DFT results

With PBEsol+D3(BJ), we obtain for BaSrSbCl (R3m, rhombohedral) a hole eff. mass (directional harmonic avg.) of 0.470 mₑ.
With DFT (PBEsol), we obtain for Ti₂CrH₂ (I4/mmm, tetragonal) a bulk modulus B of 165 GPa.
With DFT (PBEsol), we obtain for Ti₂Cu₃ (C2/m, monoclinic) (cell parameters taken from Ti₂Pd₃) a DOS near E_F (about ±0.2 eV) of 1.229 states/eV per atom.
Calculations on SnSSe (I4₁md, tetragonal) (+1.5% uniaxial deformation along [110]) with r2SCAN meta-GGA yield a strain averaged over the two transverse directions of -0.445 %.
Calculations on CaPbZr₂O₆ (Imm2, orthorhombic) with r²SCAN+rVV10 yield a cell volume per atom of 13.5 Å3/atom.
With SG4, we obtain for CsKS (P4₂/mmc, tetragonal) (remark: without LO-TO splitting) a highest optical phonon frequency at Γ of 176 cm^-1.
Calculations on SrCaIr₂Si₂ (P4mm, tetragonal) with HSE12s+SOC yield a cell volume per atom of 22.0 Å3/atom.
Measurements on GaSe (R3m) find a highest zone-centre phonon of 307.4 cm⁻¹ (γ, single crystal, 298 K, A1 mode, Raman scattering). With BEEF-vdW, we obtain for γ-gallium monoselenide (remark: doubtful: the differences between the cells may be largely numerical noise or rounding; without LO-TO splitting) a highest optical phonon frequency at Γ of 288 cm^-1.
Calculations on Hf₂TaC₂ (R3̄m, rhombohedral) with HSE06 hybrid DFT (remark: without LO-TO splitting) yield a highest optical phonon frequency at Γ of 654 cm^-1.
With DFT-LDA, we obtain for RbInPH (P63mc) a theoretical VBM–CBM gap of 1.06 eV.
Calculations on CuAgGaAlO₄ (I4̄, tetragonal) with vdW-DF yield a theoretical VBM–CBM gap of 0.00 eV.
Calculations on La₂Cd₄Zn₂GaSn (C222, orthorhombic) (cell parameters taken from La₂Au₄Zn₂GaSn) with r2SCAN meta-GGA yield an average nearest-neighbor distance of 2.760 Å and a mean distance between the cadmium site and the 5 closest atoms of 2.657 Å.
With SevenNet-0 (machine-learned potential), we obtain for Cd₂Au₃Si (R3̄m, rhombohedral) (remark: doubtful: it relaxed to a cell whose proportions differ from the given one's by over 8%) a formation enthalpy of -0.16 eV atom⁻¹.
With GFN1-xTB (tight binding), we obtain for Sn₂GeSi (P4̄m2, tetragonal) (remark: without LO-TO splitting) a highest optical phonon frequency at Γ of 340 cm^-1.
Calculations on Ba₂LaTaSe₆ (R3̄, rhombohedral) with vdW-DF2 yield a C44 of 4.34 GPa.
With vdW-DF3-opt1, we obtain for Zr₃S₅Te (P31m, trigonal) a hole eff. mass (directional harmonic avg.) of 0.548 mₑ.
Calculations on Na₂CuAsS₄ (I4̄2m, tetragonal) with r2SCAN meta-GGA yield a conduction-band effective mass of 0.53 mₑ.
With DFT-LDA, we obtain for MgCuP (P4/nmm, tetragonal) a G_H of 48.17 GPa, an aggregate Young's modulus Y (VRH) of 125.6 GPa, a C11 of 194.2 GPa, a C12 of 33.79 GPa, a C13 of 82.13 GPa and a C33 of 183.1 GPa.
Calculations on Rh₃NiGa₂ (P3̄m1, trigonal) with PBEsol+DMFT yield a largest lasting magnetic moment of any d shell in the paramagnetic regime of 0.570 μB, a largest unscreened (instantaneous) d-shell local moment of 1.190 μB and a quasiparticle mass enhancement 1/Z of 1.819.
With DFT-LDA, we obtain for Zn₄SSe₂Te (Pmm2, orthorhombic) (remark: without LO-TO splitting) a highest optical phonon frequency at Γ of 298 cm^-1.
With MS0, we obtain for Al3PAsSb (Imm2) a theoretical VBM–CBM gap of 1.57 eV.
With HSE06 hybrid DFT, we obtain for Cu₄Hg₂SiGeS₈ (Pm, monoclinic) a theoretical VBM–CBM gap of 1.46 eV.
Calculations on Ta₂CrMn₂Co (C2/m, monoclinic) with HSE06 hybrid DFT yield a formation enthalpy of 0.75 eV atom⁻¹.
With rVV10, we obtain for Hf₂SnSTe₃Se₂ (P1, triclinic) a DOS near E_F (about ±0.4 eV) of 0.312 states/eV per atom.
With rVV10, we obtain for Hf4Se4TeS3 (P3m1) a max. Γ phonon freq. (computed cell) of 287.2 cm^-1 and a mixing energy relative to HfSeTe and HfSeS in the P3m1 structure of 9.067 meV atom⁻¹.
With HSE12s, we obtain for PtCd3 (P4/mmm) (on the lattice of PtAu3) (remark: doubtful) an average Fermi velocity of 11.06 10⁵ m/s.
With vdW-DF3-opt1, we obtain for NiCuAl (Cmcm, orthorhombic) ((010) in-plane biaxial strain of +2.4%) a cell volume per atom of 11.9 Å3/atom.
With PBEsol+DMFT, we obtain for K₂HfRuO₆ (Fm3̄m, cubic) a largest lasting magnetic moment of any d shell in the paramagnetic regime of 1.138 μB, a largest unscreened (instantaneous) d-shell local moment of 1.990 μB and a quasiparticle mass enhancement 1/Z of 1.989.
Calculations on delafossite PdCoO₂ (sheared by +2.4% between the [112̄0] and [11̄00] axes) with PET-MAD-S 1.6 (machine-learned potential) yield an E_strain of 1.947 meV atom⁻¹ and a σ_shear of 2.519 GPa.
Experimentally, La2O3 (P-3m1) has an electronic permittivity of 4 (from refractive index squared) and a refractive index of 2. With PBEsol+D3(BJ), we obtain for hexagonal lanthanum(III) oxide a frequency of the lowest Γ-point optical mode (negative values denote imaginary frequencies) of 108.6 cm^-1, a relative permittivity ε_r (electronic contribution, averaged over directions) of 4.918, an orientationally averaged refractive index in the long-wavelength limit of 2.218 and a birefringence n_∥ − n_⊥ relative to the optic axis of -0.010.
With DFT (PBEsol), we obtain for Hf3Ru2Cu (P4/mmm) a DOS near E_F (about ±0.2 eV) of 0.517 states/eV per atom.
Calculations on MgPb₂Zn₂Se₅ (I4̄m2, tetragonal) with DFT (PBEsol) (remark: without LO-TO splitting) yield a highest optical phonon frequency at Γ of 304 cm^-1.